DFT-HSE06 gives a F interstitial complexed with Al incorporated on the Zn sublattice (Fᵢ–Al_{Zn}) in IGZO (P2/m, monoclinic) (modeled as an ordered alloy) (remark: the host may rearrange around Al_Zn–F_i(+1); shallow levels aren't counted) a highest stable charge of 1 e.

DFT-r2SCAN predicts that YScAg₂Sn₂ (10-10) (P3m1, trigonal) (terminated by Sc (out of YSc) over AgSn and, on the other side, terminated by Y (out of YSc) over AgSn) has a mean surface energy of 1.40 J/m² and a mean tensile surface stress averaged over directions of -0.5 N/m.

DFT-r2SCAN predicts that MgTi₄N₅ (011) (Immm, orthorhombic) (terminated by Mg over N) has a work function of 3.49 eV.

r²SCAN+rVV10 with HSE06 band edges gives Si incorporated on the Se sublattice (Si_{Se}) in 2H-tungsten diselenide a zero phonon line (electron capture at charge 0) of 0.97 eV, a relaxation energy (electron capture at charge 0) of 0.22 eV, a mean phonon energy (electron capture at charge 0) of 32 meV, a lower bound on the Huang Rhys factor (electron capture at charge 0) of 6.8, a classical barrier to nonradiative capture (electron capture at charge 0) of 0.65 eV and an emission peak if radiative (electron capture at charge 0) of 0.76 eV.

DFT-r2SCAN gives BiRuO₄ (110) (C2/c, monoclinic) (terminated by O over Ru, from the bulk band edges) an ionization energy of 5.82 eV.

r²SCAN+rVV10 predicts that the oxygen–vanadium anti-site defect pair in vanadium pentoxide (Pnma, orthorhombic) (charge: 0) (remark: ends as another defect, in which an exchanged atom lies far from the site that it was given) has an energy to exchange two nearby atoms of 5.16 eV.

DFT-HSE06 predicts that the (211) surface of Mg3P2 (Ia-3) (ending in half a plane of Mg2P2 over MgP, from the bulk band edges) has an electron affinity of 3.61 eV.

DFT-r2SCAN gives Mn₂Al₃ (111) (P4₁32, cubic) (terminated by 3 Al over 3 Al and 3 Mn) a work function of 4.47 eV.